We ran PBE on Al8 Lu1 Mn4 [I4/mmm] and found that its density of states within about 0.4 eV of the Fermi level is 0.664 states/eV per atom.

When C3 Ge3 Si5 Sn1 [P3m1] is calculated with WC, the density of states within about 0.4 eV of the Fermi level is 0.127 states/eV per atom.

When TiVCo2Si2 [P21/m] is calculated with PBE, the density of states within about 0.4 eV of the Fermi level is 0.789 states/eV per atom.

When VO2 [P21/c] is calculated with r2SCAN+D3(BJ)-ATM, the density of states within about 0.4 eV of the Fermi level is 0.315 states/eV per atom, the spin polarisation near the Fermi level is 99.98 % and the largest spin moment on one atom is 0.855 μB.

When ordered Sn₀.₅Ge₀.₅ [Cm] is calculated with PBE, the density of states within about 0.4 eV of the Fermi level is 0.155 states/eV per atom.

When ordered W₀.₂₅Mo₀.₇₅Se₂ [Pm] is calculated with PBE+D3(BJ), the density of states within about 0.4 eV of the Fermi level is 0.307 states/eV per atom.

When Ru1 Si1 Ta1 [Ima2] (+1% (001) biaxial strain) is calculated with PBEsol, the density of states within about 0.4 eV of the Fermi level is 0.686 states/eV per atom, the energy relative to the unstrained cell is 3.275 meV/atom and the mean in-plane stress, positive in tension is 3.778 GPa.

When Ni5 Pd2 [R-3m] (in the ferromagnetic phase) is calculated with r²SCAN (remark: doubtful: the average over energy may be far from the value at the Fermi level itself, and can even change the other way), the density of states within about 0.4 eV of the Fermi level is 1.151 states/eV per atom.